Simulation summary

PBEsol gives trigonal ordered AlP0.25As0.5Sb0.25 (#156) a bulk modulus of 69 GPa.